NaTa2N3 (P63/mmc) was studied in r2SCAN meta-GGA, where its G equals 111 GPa and its elastic modulus equals 278 GPa. Within the study of a defect (r2SCAN, against HSE06's band edges), I replacing Te (I_{Te}) in ordered SiTe1.25Se0.75 (I-4) is found to have a ΔHf of the defect at EF = E_VBM + Eg/2 in its most favorable growth limit of 1.54 eV. Tl4TiO4 (I-4) was studied in r2SCAN+rVV10, where its ΔEf equals -1.59 eV per atom. The (211) surface of Ni2B (I4/mcm) (slab: large) was studied in r2SCAN meta-GGA, where its r2SCAN-calculated adsorption energy E_ads for COOH equals -1.31 eV, its r2SCAN-calculated adsorption energy E_ads for HCOO equals -1.71 eV and its adsorption energy of COOH relative to that of HCOO at the r²SCAN level equals 0.41 eV. Within r2SCAN meta-GGA, the K3Sr2Ca2Bi3F20(118) surface (I41/amd) is found to have a γ_surf of 0.37 J m-2. Sr7PtSn8O24 (P4/mmm) was studied in r2SCANh, where its total magnetic moment per atom equals 0.00 μ_B/atom. Within r2SCAN+rVV10, Ca3Pr22C8Br40 (P-1) (remark: 4f levels left out) is found to have a calculated band gap Eg of 1.83 eV. the AgTi3Se6(2-1-11) surface (P-31m) was studied in r2SCAN meta-GGA, where its workfunction equals 5.28 eV. Within r2SCAN+rVV10, Cu2TiCl6 (P-1) is found to have an average volume per atom of 20.9 Å³ per atom. Sr3TaF11 (Cmcm) was studied in r2SCAN+rVV10, where its mass density equals 5.80 g/cm³ and its cohesive energy per atom equals 5.59 eV per atom. beta-magnesium molybdate was studied in r2SCAN meta-GGA, where its total magnetic moment per atom equals 0.00 μ_B/atom. Within r2SCAN+U, HgVO3 (Pnma) is found to have a ΔEf of -1.57 eV per atom. VS2 (vanadium(IV) sulfide) (P3) was studied in r2SCAN+rVV10, where its mass density equals 3.48 g/cm³, its E_hull (compound itself excluded from the hull) equals 35 meV per atom, its cohesive energy per atom equals 4.72 eV per atom and its density of states at the Fermi level equals 0.25 per eV per atom. Within r2SCAN+rVV10, Mg2Sn3Se8 (P-3m1) is found to have a calculated band gap Eg of 0.81 eV. Hf11N12 (R-3m) was studied in r2SCAN meta-GGA, where its mass density equals 13.07 g/cm³, its E_hull (compound itself excluded from the hull) equals 70 meV per atom, its cohesive energy per atom equals 7.44 eV per atom and its density of states at the Fermi level equals 0.11 per eV per atom. Within r2SCAN+U, the (01-12) surface of sapphire (aluminum(III) oxide) is found to have a γ_surf of 1.94 J m-2. When Al2O3 (R-3c) is measured, the mean surface energy is 1 J/m² (from equilibrium with liquid nickel, sessile drop).